First-principles data

With PET-OMat-S (machine-learned potential), we obtain for ordered Mg0.4Cd0.2Zn0.4Se [R3m] an isotropic shear modulus μ (Hill approximation) of 18.94 GPa, a Young's modulus (Voigt–Reuss–Hill average) of 50.19 GPa, an elastic tensor component C11 of 77.07 GPa, an elastic tensor component C12 of 34.34 GPa, an elastic tensor component C13 of 30.01 GPa and an elastic tensor component C33 of 86.72 GPa. Calculations on MgBa2TeO6 [Fm-3m] with r²SCAN yield an isotropic shear modulus μ (Hill approximation) of 80.71 GPa, a Young's modulus (Voigt–Reuss–Hill average) of 200.0 GPa, an elastic tensor component C11 of 202.2 GPa, an elastic tensor component C12 of 90.59 GPa, an elastic tensor component C44 of 103.4 GPa and a Voigt-Reuss-Hill Poisson ratio ν_VRH of 0.239. Calculations on PdCs2O2 [Cmc2_1] with MACE-MPA-0 (machine-learned potential) yield an isotropic shear modulus μ (Hill approximation) of 13.19 GPa, a Young's modulus (Voigt–Reuss–Hill average) of 36.32 GPa, a Voigt-Reuss-Hill Poisson ratio ν_VRH of 0.377, an aggregate compressional wave velocity V_P of 3.324 km s⁻¹, an aggregate shear-wave velocity V_S of 1.476 km s⁻¹ and a θ_D^el of 176.5 K. With MACE-MPA-0 (machine-learned potential), we obtain for V5Ge [Cmmm] an isotropic shear modulus μ (Hill approximation) of 58.54 GPa, a Young's modulus (Voigt–Reuss–Hill average) of 157.3 GPa, a Voigt-Reuss-Hill Poisson ratio ν_VRH of 0.343, an aggregate compressional wave velocity V_P of 6.009 km s⁻¹, an aggregate shear-wave velocity V_S of 2.935 km s⁻¹ and a θ_D^el of 414.0 K. Calculations on NbRuIrCu [Pmmm] with SevenNet-l3i5 (machine-learned potential) (remark: doubtful: it relaxed to a cell whose proportions differ from the given one's by over 8%) yield an isotropic shear modulus μ (Hill approximation) of 62.29 GPa, a Young's modulus (Voigt–Reuss–Hill average) of 173.5 GPa, a Voigt-Reuss-Hill Poisson ratio ν_VRH of 0.393, an aggregate compressional wave velocity V_P of 5.270 km s⁻¹, an aggregate shear-wave velocity V_S of 2.215 km s⁻¹ and a θ_D^el of 304.4 K. Calculations on Ti4N3 [Cmmm] with MACE-MPA-0 (machine-learned potential) yield an isotropic shear modulus μ (Hill approximation) of 133.6 GPa, a Young's modulus (Voigt–Reuss–Hill average) of 328.8 GPa, a Voigt-Reuss-Hill Poisson ratio ν_VRH of 0.231, an aggregate compressional wave velocity V_P of 8.644 km s⁻¹, an aggregate shear-wave velocity V_S of 5.116 km s⁻¹ and a θ_D^el of 762.0 K. With PBEsol, we obtain for RhNa2O2F [P-3m1] an isotropic shear modulus μ (Hill approximation) of 58.49 GPa, a Young's modulus (Voigt–Reuss–Hill average) of 146.9 GPa, an elastic tensor component C11 of 216.4 GPa, an elastic tensor component C12 of 66.64 GPa and an elastic tensor component C13 of 55.73 GPa. Calculations on Na2SnBr4 [Cmmm] with MACE-MPA-0 (machine-learned potential) yield an isotropic shear modulus μ (Hill approximation) of 6.03 GPa, a Young's modulus (Voigt–Reuss–Hill average) of 15.46 GPa, a Voigt-Reuss-Hill Poisson ratio ν_VRH of 0.283, an aggregate compressional wave velocity V_P of 2.406 km s⁻¹, an aggregate shear-wave velocity V_S of 1.324 km s⁻¹ and a θ_D^el of 136.4 K. Calculations on ZnRbAs [P6_3/mmc] with PET-OMat-S (machine-learned potential) yield an isotropic shear modulus μ (Hill approximation) of 20.67 GPa, a Young's modulus (Voigt–Reuss–Hill average) of 49.85 GPa, an elastic tensor component C11 of 84.57 GPa, an elastic tensor component C12 of 20.29 GPa, an elastic tensor component C13 of 6.64 GPa and an elastic tensor component C33 of 39.60 GPa. With PET-OMat-S+D3(BJ) (machine-learned potential), we obtain for AgLiS [Cmme] an isotropic shear modulus μ (Hill approximation) of 13.57 GPa, a Young's modulus (Voigt–Reuss–Hill average) of 37.11 GPa, a Voigt-Reuss-Hill Poisson ratio ν_VRH of 0.367, an aggregate compressional wave velocity V_P of 3.790 km s⁻¹, an aggregate shear-wave velocity V_S of 1.737 km s⁻¹ and a θ_D^el of 222.1 K. Calculations on RbAlS2 [C2/c] with PET-MAD-S 1.6 (machine-learned potential) yield an isotropic shear modulus μ (Hill approximation) of 9.46 GPa, a Young's modulus (Voigt–Reuss–Hill average) of 24.11 GPa, a Voigt-Reuss-Hill Poisson ratio ν_VRH of 0.274, an aggregate compressional wave velocity V_P of 3.447 km s⁻¹, an aggregate shear-wave velocity V_S of 1.922 km s⁻¹ and a θ_D^el of 208.3 K. With PET-OMat-S (machine-learned potential), we obtain for ZnGa4As4S [R3m] an isotropic shear modulus μ (Hill approximation) of 36.89 GPa, a Young's modulus (Voigt–Reuss–Hill average) of 91.93 GPa, an elastic tensor component C11 of 115.7 GPa, an elastic tensor component C12 of 35.72 GPa, an elastic tensor component C13 of 28.64 GPa and an elastic tensor component C33 of 125.7 GPa. With PET-OMAD-S (machine-learned potential), we obtain for Sc2CuPd [Fm-3m] an isotropic shear modulus μ (Hill approximation) of 40.41 GPa, a Young's modulus (Voigt–Reuss–Hill average) of 107.3 GPa, an elastic tensor component C11 of 139.8 GPa, an elastic tensor component C12 of 85.36 GPa, an elastic tensor component C44 of 52.68 GPa and a Voigt-Reuss-Hill Poisson ratio ν_VRH of 0.327. With HSE06, we obtain for CuIr2Pt [P4/mmm] an isotropic shear modulus μ (Hill approximation) of 116.7 GPa, a Young's modulus (Voigt–Reuss–Hill average) of 306.7 GPa, an elastic tensor component C11 of 441.9 GPa, an elastic tensor component C12 of 189.4 GPa, an elastic tensor component C13 of 230.2 GPa and an elastic tensor component C33 of 308.8 GPa. With r²SCAN, we obtain for Ru2HfGe [P4/mmm] an isotropic shear modulus μ (Hill approximation) of 103.5 GPa, a Young's modulus (Voigt–Reuss–Hill average) of 270.0 GPa, an elastic tensor component C11 of 341.3 GPa, an elastic tensor component C12 of 176.7 GPa, an elastic tensor component C13 of 167.7 GPa and an elastic tensor component C33 of 358.0 GPa. Calculations on WAs2 [P-6m2] with HSE06 yield an isotropic shear modulus μ (Hill approximation) of 67.00 GPa, a Young's modulus (Voigt–Reuss–Hill average) of 171.1 GPa, an elastic tensor component C11 of 179.9 GPa, an elastic tensor component C12 of 68.81 GPa, an elastic tensor component C13 of 90.60 GPa and an elastic tensor component C33 of 357.9 GPa.